First-principles data

[r2SCAN] InP (space group #216), ordered S-for-P substitution (1 per 8 P sites), In₈P₇S (F4̄3m), uncharged cell, pure shear stress on (111) along [112̄], other stresses zero: length of the most stretched In–P bond at 38.5% shear strain = 2.616 angstrom, length of the most stretched In–P bond at 42% shear strain = 2.626 angstrom, length of the most stretched In–P bond at 43.9% shear strain = 2.634 angstrom, length of the most stretched In–P bond at 45.5% shear strain = 2.641 angstrom, length of the most stretched In–P bond at 47.2% shear strain = 2.649 angstrom, length of the most stretched In–P bond at 49% shear strain = 2.658 angstrom
[rev-vdW-DF2//r²SCAN+rVV10] bare ruthenium (0001) facet, etch step O2(g) → 2 O (each on 3 Ru) (O2 breaking its O-O bond), surface unit cell of 1.01 nm² (remark: not checked against measurements): E_ads before reaction (negative = bound) = -2.32 eV, ΔE_rxn (separated reactants → product) = -5.66 eV
[r2SCAN] zinc blende AlN doped with 4.17% Dy on the cation sites, fully relaxed Al₄₆Dy₂N₄₈ supercell, one special quasi-random structure (remark: not checked against measurements): a-axis lattice constant = 4.408 angstrom
[PBEsol] isolated Cu atom adsorbed on Ta(110) covered by two pseudomorphic W overlayers (remark: not checked against measurements; the added element's arrangement is assumed): lowest hopping diffusion barrier = 0.371 eV
[scalar-relativistic r²SCAN] isolated neutral Nb–Os atom pair, lowest-energy electronic state found: ε_HOMO(R = 1.4 Å) = -3.45 eV, ε_HOMO(R = 1.5 Å) = -3.52 eV, ε_HOMO(R = 1.6 Å) = -3.59 eV, ε_HOMO(R = 1.8 Å) = -3.64 eV, ε_HOMO(R = 2 Å) = -3.74 eV
[r²SCAN + T-matrix and Boltzmann transport] diamond-cubic Ge (space group Fd-3m), Zr on Ge's site, neutral, Zr relaxed off the site, 1e20 defects/cm³, 300 K, relaxation-time approximation (remark: this method missed its lab check): frequency at which the cumulative κ_L reaches 50% of its total = 0.93 THz, phonon mean free path ℓ at which the normalised accumulated κ is 50% = 840 nm
[DD-r²SCAN] wurtzite AlN, Mg_Al–Si_Al, charge-state-specific ground-state geometry (remark: not checked against measurements): minimum principal component of the elastic dipole tensor, charge state +1, Fermi level at the valence band maximum (positive for expansion) = 0.6 eV, elastic dipole tensor, middle principal component, q = +1, E_F at VBM, positive if the defect expands the lattice = 2.1 eV, highest elastic dipole principal value for the defect with charge +1, Fermi level at the top of the valence band (expansion positive) = 4.5 eV
[r2SCAN] Cd-doped wurtzite ZnO with Cd on 50% of cation sites, zero pressure, single Zn₂₄Cd₂₄O₄₈ SQS realization, uniform (no nucleation or domain walls) switching through the layered hexagonal structure (remark: the same calculation in r2SCAN+rVV10 missed its lab check; real films switch at far lower fields): intrinsic coercive field from the maximum slope of the switching path, forward = 11.5 MV/cm, intrinsic E_c from the steepest slope of the path (backward) = 11.1 MV/cm
[r²SCAN+rVV10] H/Si(001)-(2×1), H-covered everywhere but the reaction site, reaction Br* + H* → HBr(g) (recombinative desorption) at neighbouring atoms of two dimers in one row (Si-Br and Ge-H), surface cell area 2.36 nm² (remark: not checked against measurements): ΔE to the non-interacting products (reaction energy) = 2.94 eV
[r²SCAN-D4//ωB97X-D3(BJ)] gaseous GeH2Br2, name: dibromogermane (remark: not checked against measurements): adiabatic ionization potential = 9.93 eV, adiabatic electron affinity = 1.40 eV, VDE of the anion = 2.98 eV
[ωB97X-D3(BJ)] H + IrF₆ → HF + IrF₅ (abstraction, gas phase) (remark: a ground state's spin is unsure): q_Ir (Hirshfeld, product 1) = 0.84 e
[ωB97M-V/SMD//B3LYP-D4] fourth intermediate in the aqueous cleavage of the Si-N bond of SiF3-NH2 (a cluster model of silicon nitride) by OH⁻, 3 further explicit waters, etchant at 1 mol/L, associative path; at this point: adduct: Wiberg bond order (WBO) of the silicon–nitrogen bond to the leaving group = 0.40, IAO charge on the central Si atom = 1.97 e, intrinsic atomic orbital (IAO) charge of the departing nitrogen = -0.77 e, Wiberg bond order (WBO) of the new silicon–oxygen bond = 0.91